Computed values

[PBE0-D3(BJ)//ωB97X-D3(BJ)] gas-phase DI channel e⁻ + SiCl(OSiH3) → 2e⁻ + Si(OSiH3)⁺ + Cl (remark: not checked against measurements): 0 K thermochemical threshold energy = 10.98 eV
[ωB97M-V//ωB97X-D3(BJ)] reaction GaH2(OH2)(g) + e⁻ → GaH2⁻(g) + H2O(g) (remark: not checked against measurements): 0 K thermochemical threshold energy = -0.81 eV
[B2GP-PLYP-D3(BJ)//ωB97X-D3(BJ)] reaction SiH3(NiPr2)(g) + e⁻ → SiH3⁻(g) + NiPr2(g) (remark: not checked against measurements): 0 K thermochemical threshold energy = 2.49 eV
[B2GP-PLYP-D3(BJ)//ωB97X-D3(BJ)] gas-phase reaction e + SiI → I⁺ + Si + 2e (remark: not checked against measurements): 0 K thermochemical threshold energy = 13.29 eV
[B2GP-PLYP-D3(BJ)//ωB97X-D3(BJ)] the gas-phase dissociative ionization e⁻ + SnMe(OH)2 → SnMe(OH) + OH⁺ + 2 e⁻ (remark: not checked against measurements): 0 K thermochemical threshold energy = 15.30 eV
[ωB97M-V//ωB97X-D3(BJ)] gas-phase electron-impact dissociative ionization NiPr + e⁻ → CH3⁺ + CH3CHN + 2e⁻, parent molecule: isopropylnitrene (remark: not checked against measurements): 0 K thermochemical threshold energy = 10.60 eV
[r2SCAN-D4//ωB97X-D3(BJ)] F⁻ + ReO2F2⁺ ion-pair channel of gas-phase ReO2F3 under electron impact (remark: not checked against measurements): 0 K thermochemical threshold energy = 10.25 eV
[PBE0-D3(BJ)//ωB97X-D3(BJ)] gas-phase ion-pair formation e⁻ + GaMe2(iBu) → GaMe2⁻ + iBu⁺ (rearranged) + e⁻ (remark: not checked against measurements): 0 K thermochemical threshold energy = 8.52 eV
[PBE0-D3(BJ)//ωB97X-D3(BJ)] gas-phase electron-impact dissociative ionization CH3CF3 + e⁻ → H⁺ + CF3CH2 + 2e⁻, parent molecule: 1,1,1-trifluoroethane: 0 K thermochemical threshold energy = 17.98 eV
[r2SCAN-D4//ωB97X-D3(BJ)] the gas-phase ion-pair formation e⁻ + ScCl2(SH) → ScCl2⁺ + SH⁻ + e⁻ (remark: not checked against measurements): 0 K thermochemical threshold energy = 8.76 eV
[PBE0-D3(BJ)//ωB97X-D3(BJ)] the gas-phase dissociative ionization e⁻ + GaMe3(CO) → GaMe2(CO) + CH3⁺ + 2 e⁻ (remark: not checked against measurements): 0 K thermochemical threshold energy = 12.69 eV
[PBE0-D3(BJ)//ωB97X-D3(BJ)] the gas-phase dissociative ionization e⁻ + AlF2Br → AlFBr⁺ + F + 2 e⁻ (remark: not checked against measurements): 0 K thermochemical threshold energy = 14.45 eV
[CCSD(T)//ωB97X-D3(BJ)] gas-phase dissociative ionization e⁻ + SiH3(NHMe) → SiH3⁺ + NHMe + 2 e⁻ (remark: not checked against measurements): 0 K thermochemical threshold energy = 12.17 eV
[CCSD(T)//ωB97X-D3(BJ)] gas-phase electron-impact dissociative ionization BFCl2 + e⁻ → Cl⁺ + BFCl + 2e⁻ (remark: not checked against measurements): 0 K thermochemical threshold energy = 18.03 eV
[r2SCAN-D4//ωB97X-D3(BJ)] the gas-phase dissociative ionization e⁻ + InMe(OH2) → In(OH2) + CH3⁺ + 2 e⁻ (remark: not checked against measurements): 0 K thermochemical threshold energy = 12.27 eV
[ωB97M-V//ωB97X-D3(BJ)] gas-phase electron-impact dissociative ionization InF2Br + e⁻ → F⁺ + InFBr + 2e⁻ (remark: not checked against measurements): 0 K thermochemical threshold energy = 21.85 eV
[ωB97M-V//ωB97X-D3(BJ)] gas-phase ion-pair formation e⁻ + AsH2(NEt2) → AsH(NEt2)⁺ + H⁻ + e⁻ (remark: not checked against measurements): 0 K thermochemical threshold energy = 8.62 eV
[CCSD(T)//ωB97X-D3(BJ)] gas-phase DI channel e⁻ + SiFBrI2 → 2e⁻ + SiFI2⁺ + Br (remark: not checked against measurements): 0 K thermochemical threshold energy = 11.29 eV
[PBE0-D3(BJ)//ωB97X-D3(BJ)] dissociative attachment process e + SeF6 → F + SeF5⁻ in the gas phase (remark: not checked against measurements): 0 K thermochemical threshold energy = -1.57 eV
[r2SCAN-D4//ωB97X-D3(BJ)] production of OH⁻ plus ZnH by dissociative attachment of a free electron to vapor-phase ZnH(OH) (remark: not checked against measurements): 0 K thermochemical threshold energy = 2.63 eV
[ωB97M-V//ωB97X-D3(BJ)] reaction Ru(NH2)3(g) + e⁻ → Ru(NH2)2⁻(g) + NH2(g) (remark: not checked against measurements; a structure keeps a stray imaginary mode): 0 K thermochemical threshold energy = 2.08 eV
[CCSD(T)//ωB97X-D3(BJ)] gas-phase dissociative electron attachment e⁻ + SnMeCl3 → SnCl3 + CH3⁻ (remark: not checked against measurements): 0 K thermochemical threshold energy = 2.91 eV
[B2GP-PLYP-D3(BJ)//ωB97X-D3(BJ)] gas-phase dissociative ionization e⁻ + InMe2(NHMe) → InMe2⁺ + NHMe + 2 e⁻ (remark: not checked against measurements): 0 K thermochemical threshold energy = 8.73 eV
[ωB97M-V//ωB97X-D3(BJ)] gas-phase dissociative electron attachment e⁻ + CuCp → Cu + Cp⁻ (remark: not checked against measurements): 0 K thermochemical threshold energy = 0.60 eV
[r2SCAN-D4//ωB97X-D3(BJ)] gas-phase dissociative electron attachment e⁻ + SiH2(OMe) → SiH2 + OCH3⁻ (remark: not checked against measurements): 0 K thermochemical threshold energy = 2.45 eV
[CCSD(T)//ωB97X-D3(BJ)] production of NH2⁻ plus SnCl3 by dissociative attachment of a free electron to vapor-phase SnCl3(NH2) (remark: not checked against measurements): 0 K thermochemical threshold energy = 2.38 eV
[B2GP-PLYP-D3(BJ)//ωB97X-D3(BJ)] gas-phase DI channel e⁻ + InHF → 2e⁻ + InH⁺ + F (remark: not checked against measurements): 0 K thermochemical threshold energy = 11.50 eV
[B2GP-PLYP-D3(BJ)//ωB97X-D3(BJ)] dissociative attachment process e + BrCN → Br + CN⁻ in the gas phase, parent molecule: cyanogen bromide (remark: not checked against measurements): 0 K thermochemical threshold energy = -0.11 eV
[ωB97M-V//ωB97X-D3(BJ)] the gas-phase dissociative electron attachment e⁻ + FeBr2(CO) → FeBr2⁻ + CO (remark: not checked against measurements): 0 K thermochemical threshold energy = -1.78 eV
[B2GP-PLYP-D3(BJ)//ωB97X-D3(BJ)] gas-phase dissociative ionization e⁻ + nacnac → CH3NCCHC(CH3)NCH3 + CH3⁺ + 2 e⁻, parent molecule: the neutral radical of the N,N'-dimethyl-2,4-pentanediiminato ligand (remark: not checked against measurements; spin-contaminated): 0 K thermochemical threshold energy = 11.23 eV
[PBE0-D3(BJ)//ωB97X-D3(BJ)] electron-attachment-induced cleavage of vapor-phase SiH2ClBr into neutral SiHClBr and the atomic hydrogen anion (remark: not checked against measurements): 0 K thermochemical threshold energy = 3.04 eV
[PBE0-D3(BJ)//ωB97X-D3(BJ)] gas-phase dissociative electron attachment e⁻ + GeMe3(NC4H8) → GeMe2(NC4H8) + CH3⁻, ligand: pyrrolidino (remark: not checked against measurements): 0 K thermochemical threshold energy = 3.26 eV